DFT results

Task: estimate the r²SCAN result for manganese monogermanide in #191.
Answer: density 6.970 g/cm³, mean distance to the nearest neighbour 2.519 Å, lattice constant a 5.074 Å, lattice constant c 4.089 Å and mean distance from the Mn site to its 10 nearest neighbours 2.528 Å

Task: estimate the LDA result for B2 iron monosilicide.
Answer: energy of formation -0.69 eV per atom
Experiment gives FeSi (P213) a formation enthalpy of -80.3 kJ/mol (298 K).